Calculated properties

## BaAg4As2 (P42/mnm), (001) surface, 8.6 Å film
HISS results
density of states within about 0.2 eV of the Fermi level: 0.204 states/eV per atom

## yttrium zirconium nitride Y2ZrN3 (P-3m1)
DFT-PBEsol results
density of states within about 0.2 eV of the Fermi level: 0.189 states/eV per atom
shear modulus (Hill average): 147.4 GPa
Young's modulus (Hill average): 356.2 GPa
elastic constant C11: 392.2 GPa
elastic constant C12: 103.3 GPa
elastic constant C13: 111.6 GPa

## NbNi3 intermetallic (R-3m), (0001) surface plane, 6.4 Å thick
DFT-PBEsol results
density of states within about 0.2 eV of the Fermi level: 0.654 states/eV per atom

## AgIn3 intermetallic (P-6m2), (11-20) surface plane, 8.1 Å thick
DFT (r2SCAN) results
density of states within about 0.2 eV of the Fermi level: 0.434 states/eV per atom

## AgCu8 intermetallic (R-3)
hybrid DFT (HSE06) results
density of states within about 0.2 eV of the Fermi level: 0.233 states/eV per atom

## ZrIn3 intermetallic, (100)-cut slab, roughly 11 Å in thickness, outermost In sites occupied by Mg
DFT-PBEsol results
density of states within about 0.2 eV of the Fermi level: 0.894 states/eV per atom

## manganese ruthenium iridium germanide MnRuIrGe (F-43m), (110) surface plane, 6.3 Å thick
DFT-PBEsol results
density of states within about 0.2 eV of the Fermi level: 0.768 states/eV per atom
spin polarisation near the Fermi level: 19.97 %
largest spin moment on one atom: 3.487 μB

## SmTl intermetallic (Pm-3m)
r2SCAN+SOC results
density of states within about 0.2 eV of the Fermi level: 3.988 states/eV per atom
largest spin moment on one atom: 5.395 μB
largest orbital moment on one atom, in size: 0.855 μB